Computed values

C1 N1 Nb1 Ta1 [Cm], uniaxial strain ε = +1.2% along [100]; PBE; computed band gap E_g: 0.00 eV
ordered Al0.5In0.5N [Pmma]; LDA (remark: doubtful: it includes the strain energy of another functional's geometry); formation enthalpy: -0.37 eV atom⁻¹
ordered W0.5Mo0.5O2 [P-6m2], under biaxial strain of -1% in the (0001) plane; GW (G0W0@PBE); computed direct band gap: 2.148 eV
In1 N3 Sc2 [P-3m1]; MACE-MPA-0 (machine-learned potential); mean atomic volume: 12.0 Å³/atom
WC-type molybdenum mononitride, uniaxial strain ε = -1% along [1-100]; PET-MAD-S 1.6 (machine-learned potential) (remark: without LO-TO splitting); highest Γ-point phonon frequency: 399 cm^-1
beryllium [P6_3/mmc], P = 16 GPa; RPBE; density of states N(E) averaged over approximately E_F ± 0.2 eV: 0.046 states/eV per atom
zinc selenide; LDA; computed direct band gap: 1.280 eV [observed: band gap = 2.6 eV (cubic)]
ordered Ge0.4Si0.6C [R3m]; PBEsol; ρ: 4.396 g/cm³; average distance from each atom to its closest neighbor: 1.906 angstrom; unit-cell edge length a: 3.136 angstrom; unit cell dimension c: 38.53 angstrom; avg. NN distance at the Ge site (4 neighbors): 1.949 angstrom
Al1 Ga1 N1 P1 [R3m], P = 2.5 GPa; PBE0; computed band gap E_g: 0.92 eV
Ga5 In2 P7 [R3m], under biaxial strain of +0.75% in the (0001) plane; PBE; direction-averaged hole mass m_h (harmonic mean): 0.197 m₀; strain energy: 1.112 meV/atom; mean biaxial stress (tension positive): 1.145 GPa
Ba2 Fe1 Mn1 O6 [P4/mmm], uniaxial strain ε = -1.6% along [100]; PBEsol; density of states N(E) averaged over approximately E_F ± 0.2 eV: 0.346 states/eV per atom; DOS spin polarization near E_F: 58.15 %; strain energy: 2.064 meV/atom; uniaxial stress σ (positive in tension): -3.327 GPa
Ag3Ni [Pm-3m]; SevenNet-0 (machine-learned potential); mean atomic volume: 16.2 Å³/atom